- NaAgGa2O4 [R-3m], 1 + 1 superlattice: WC energy at which optical absorption first reaches 10 per micrometre 2.948 eV, 589 nm reflectivity 19.06 %, index of refraction at 589 nm 2.540, extinction coefficient k at 589 nm 0.142, index of refraction at 193 nm 1.635, extinction coefficient k at 193 nm 0.555
- chalcopyrite-type zinc silicon phosphide: PBE0 computed smallest direct gap 2.652 eV [measured: smallest direct gap 3.03 eV (80 K, thermoreflection)]
- WNb2Rh3 [P4/mmm, No. 123]: HSE06 near-Fermi-level density of states (DOS, window half-width ≈ 0.2 eV) 0.610 states/eV per atom
- CdZn2Te3 [P3m1, No. 156]: Stillinger-Weber (force field) (remark: without LO-TO splitting) highest phonon wavenumber at q = 0 (without LO–TO splitting) 271 cm-1
- MgLaYAl [F-43m]: MACE-MPA-0 (machine-learned potential) E_form -0.28 eV per atom
- Hf2CSb [P6_3/mmc, No. 194]: OFR2 atomic volume 17.1 Å³/atom
- fluorite-type germanium dioxide: PBEsol near-Fermi-level density of states (DOS, window half-width ≈ 0.2 eV) 0.107 states/eV per atom, structural energy difference relative to the Pa-3 form 460.2 meV/atom
- RhPSe [P2_13, No. 198]: r2SCAN E_form -0.74 eV per atom
- CaCu2Sn [P4/mmm], on the lattice of CaPd2Sn: r2SCAN basal-plane ρλ 11.61 10⁻¹⁶ Ω m², bulk resistivity × MFP, c direction 6.258 10⁻¹⁶ Ω m²
- C15 TiCr2, under +1.12% shear between [001] and [110]: WC near-Fermi-level density of states (DOS, window half-width ≈ 0.2 eV) 0.552 states/eV per atom
- CaSr3S4 [P4/mmm, No. 123]: r2SCAN C13 19.78 GPa, C33 123.3 GPa, C44 29.05 GPa, Hill-averaged Poisson ratio 0.224, longitudinal wave velocity of the polycrystalline aggregate 5.529 km/s, S-wave velocity of the polycrystalline material 3.297 km/s
- Hf2ZrS6 [Cm, No. 8], uniaxial [100] strain of -1%: r²SCAN0 atomic volume 22.7 Å³/atom
- LuAlSi2O7 [C2, No. 5]: r²SCAN+rVV10 E_form -3.35 eV per atom
- Ca2ZnO3 [Cc, No. 9]: r²SCAN+D4 (remark: doubtful) hole conductivity effective mass (directional harmonic mean) 3.510 m_0
- TiNi2Si2 [I4/mmm, No. 139]: PBEsol near-Fermi-level density of states (DOS, window half-width ≈ 0.2 eV) 0.765 states/eV per atom, Hill-averaged shear modulus GH 68.01 GPa, E_VRH 181.3 GPa, C11 221.9 GPa, C12 141.4 GPa, C13 154.6 GPa
- cesium iodate [Pmn2_1, No. 31]: G0W0+BSE 589 nm reflectivity 10.55 %, index of refraction at 589 nm 1.962
- InGa2AlAs4 [Pmm2, No. 25], +1.6% (001) biaxial strain, out-of-plane dimension fixed: PBEsol strain energy per atom 5.491 meV/atom, mean in-plane stress σ∥ (positive = tensile) 2.212 GPa
- half-Heusler TiIrAs [F-43m]: PBEsol on HSE06 bands with spin–orbit coupling 300 K hole mobility μp, avg. over crystal directions 160.3 cm² V⁻¹ s⁻¹
- Hf2Se2TeS [Pm]: rev-vdW-DF2 (remark: doubtful: it includes the strain energy of another functional's geometry) E_mix (ref. HfSeTe and HfSeS, both P3m1) 9.042 meV/atom
- Ru2Ga3 [I4/mmm, No. 139]: HSE06 (remark: without LO-TO splitting) highest phonon wavenumber at q = 0 (without LO–TO splitting) 252 cm-1
- Ti2GaB6 [R-3m, No. 166]: RPA@r²SCAN E_form -0.49 eV per atom
- AuGaTe2 [P1], +1% biaxial strain in the (001) plane, other dimensions held: PBEsol+D3 computed VBM–CBM gap 0.46 eV
- YScInN3 [P3m1, No. 156], -1.5% isotropic strain within the (10-10) plane: r2SCAN strain energy per atom 7.550 meV/atom, mean in-plane stress σ∥ (positive = tensile) -6.163 GPa
- Ru2CoAl3 [P-3m1, No. 164]: HSEsol near-Fermi-level density of states (DOS, window half-width ≈ 0.2 eV) 0.299 states/eV per atom